At the r2SCAN+rVV10//rev-vdW-DF2 level, HCl* dissociation to Cl* and H* on the Mo(110) surface (remark: the same calculation in rev-vdW-DF2 missed its lab check; probably too high; no saddle, as the path falls straight to the products) shows a forward barrier on the proposed reaction coordinate, measured from the adsorbed reactant of 0.18 eV and a peak energy of the proposed reaction pathway with respect to the gaseous reactant of -0.25 eV.
At the rev-vdW-DF2 level, splitting of chemisorbed RuCl2(CO)3 into adsorbed RuCl(CO)3 and a chlorine adatom on Al-terminated RuAl(100) (remark: this method missed its lab check; it probably has a faster way to split; no saddle, as the path falls straight to the products) shows a forward barrier on the proposed reaction coordinate, measured from the adsorbed reactant of 0.17 eV and a peak energy of the proposed reaction pathway with respect to the gaseous reactant of -4.29 eV.
According to r2SCAN+rVV10//rev-vdW-DF2, Al–Cl bond cleavage in Al(CH3CH(CH2)CH3)Cl* to give Al(CH3CH(CH2)CH3)* and Cl* on Al-terminated Al3Ta(110) (remark: the same calculation in rev-vdW-DF2 missed its lab check; no saddle was found on the path; the top lies below the separated reactants or products) has a forward barrier on the proposed reaction coordinate, measured from the adsorbed reactant of 0.41 eV.
At the optB88-vdW//rev-vdW-DF2 level, the reaction CHCCH* → CHC* + CH* on Ru(10-11) (remark: the same calculation in rev-vdW-DF2 missed its lab check; no saddle, as the path falls straight to the products) shows a forward barrier on the proposed reaction coordinate, measured from the adsorbed reactant of 0.80 eV.
According to optB88-vdW//rev-vdW-DF2, the reaction Al(CH3CH(CH2)CH3)2(CH2CHCH2)* → Al(CH3CH(CH2)CH3)2* + CH2CHCH2* on Al/Co-terminated CoAl(110) (remark: the same calculation in rev-vdW-DF2 missed its lab check; a bond is so stretched that an adsorbate may be little more than its pieces; the program warned about an electronic state; no saddle, as the path falls straight to the products) has a forward barrier on the proposed reaction coordinate, measured from the adsorbed reactant of 0.07 eV.
According to rev-vdW-DF2, the reaction MoH2(cyclo[CCHCHCHCH])(Cp)* → MoH2(Cp)* + cyclo[CCHCHCHCH]* on Si-terminated tetragonal MoSi2(112) (remark: this method missed its lab check; the barrier may be far too high, as the path may not begin at the reactant's lowest pose; an earlier saddle may be higher; no saddle, and the path may rise further) has a forward barrier on the proposed reaction coordinate, measured from the adsorbed reactant of 1.09 eV.
According to optB88-vdW//rev-vdW-DF2, the reaction SiN(C(CH3)(NCH(CH3)2))(CH(CH3)2)* → iPr-amd* + Si* on Co/Si-terminated CoSi(100) (iPr-amd: N,N'-diisopropylacetamidinate) (remark: the same calculation in rev-vdW-DF2 missed its lab check; no saddle, as the path falls straight to the products) has a forward barrier on the proposed reaction coordinate, measured from the adsorbed reactant of 0.13 eV.
At the rev-vdW-DF2 level, dissociative splitting of O2(ads) to 2 O(ads) over Si-terminated NbSi2 (10-12) (remark: this method missed its lab check; it probably has a faster way to split; no saddle, as the path falls straight to the products; the top lies below the separated reactants or products) shows a forward barrier on the proposed reaction coordinate, measured from the adsorbed reactant of -0.10 eV and a peak energy of the proposed reaction pathway with respect to the gaseous reactant of -2.73 eV.